Calculated properties

optB86b-vdW gives monoclinic Hf₂TiNiSi₄ (hafnium titanium nickel silicide) (space group Pm) (applied [100]–[010] shear of +5.4%) a DOS within ~0.2 eV of EF of 0.565 states/eV per atom.
PBE predicts that tetragonal Mn-Fe-Co-Ni compound MnFe₄Co₂Ni₃ (space group P4mm) (in the unit cell of MnFe₄Pd₂Ni₃) has a DOS within ~0.2 eV of EF of 0.931 states/eV per atom, a near-EF spin polarization of -58.28 % and a largest local spin magnetic moment μ_spin of 3.394 Bohr magnetons.
PBEsol gives monoclinic Mn-Co-Ni compound MnCoNi₆ (space group C2/m) (-0.5% biaxial strain parallel to (001)) a DOS within ~0.2 eV of EF of 1.328 states/eV per atom, a near-EF spin polarization of -62.14 % and a largest local spin magnetic moment μ_spin of 3.086 Bohr magnetons.
PBE gives trigonal Ge₂Ga₂S₅ (space group P3̄m1) a DOS within ~0.2 eV of EF of 0.095 states/eV per atom.
PBE predicts that orthorhombic zirconium monosilicide (ZrSi) (space group Cmmm) has a DOS within ~0.2 eV of EF of 0.442 states/eV per atom and an average electron speed at the Fermi level of 5.224 10⁵ m/s.
PBE predicts that a sheet of TiSnS2Se2 has a DOS within ~0.2 eV of EF of 0.158 states/eV per atom.
SCAN predicts that SbNi3 (space group Pmmn) has a DOS within ~0.2 eV of EF of 0.691 states/eV per atom.
PBE gives hexagonal Mo-Ir compound MoIr (space group P6̄m2) a DOS within ~0.2 eV of EF of 0.759 states/eV per atom and an average electron speed at the Fermi level of 5.873 10⁵ m/s.
WC gives cubic ScSn₃Ge₄ (scandium tin germanide) (space group Pm3̄m) (remark: doubtful) a DOS within ~0.2 eV of EF of 0.605 states/eV per atom.
LDA (VWN) gives Pt2Mo-type VNi₂ (P = 3 GPa) a DOS within ~0.2 eV of EF of 0.881 states/eV per atom and an average electron speed at the Fermi level of 3.411 10⁵ m/s.
PBE gives tetragonal Sr₂HfNbO₆ (strontium hafnium niobium oxide) (space group P4/mmm) a DOS within ~0.2 eV of EF of 0.217 states/eV per atom.
When GaP (F-43m) is measured, the shear modulus is 56.5 GPa and the Young's modulus is 140 GPa. RPBE predicts that NaCl-type gallium monophosphide has a DOS within ~0.2 eV of EF of 0.569 states/eV per atom, an average electron speed at the Fermi level of 7.755 10⁵ m/s, a Voigt–Reuss–Hill shear modulus of 29.87 GPa, a VRH Young's modulus of 80.28 GPa and a relative total energy (Pa3̄ phase taken as zero) of 235.6 meV per atom.